Within transition-state theory on rev-vdW-DF2//r2SCAN+rVV10 (no better than guessing on published processes), the initial uptake of tricarbonyl(2,3-dimethylbutadiene)ruthenium with no inhibitor on uncovered Ru(0001) versus uncovered amorphous Al<sub>2</sub>O<sub>3</sub> (precursor at 10 Pa) (remark: this method missed its lab check on sticking probabilities; first steps on ideal surfaces, not a film's selectivity; one patch of a glass that a learned potential made; the limits are for a further step that takes 1 s or no time; this approach missed its lab check on selectivity; uptake on Ru(0001) may be too high) is found to have a lower limit of the decimal logarithm of the uptake rate on Ru(0001) relative to that on bare Al<sub>2</sub>O<sub>3</sub> at 150 °C of 0.7, a lower limit of the decimal logarithm of the uptake rate on Ru(0001) relative to that on bare Al<sub>2</sub>O<sub>3</sub> at 250 °C of 1.8, a lower limit of the decimal logarithm of the uptake rate on Ru(0001) relative to that on bare Al<sub>2</sub>O<sub>3</sub> at 350 °C of 2.5, an upper bound on log10 of the ratio of the uptake rate on Ru(0001) to that on bare Al<sub>2</sub>O<sub>3</sub> at 150 °C of 7.7, an upper bound on log10 of the ratio of the uptake rate on Ru(0001) to that on bare Al<sub>2</sub>O<sub>3</sub> at 250 °C of 7.3 and an upper bound on log10 of the ratio of the uptake rate on Ru(0001) to that on bare Al<sub>2</sub>O<sub>3</sub> at 350 °C of 7.1.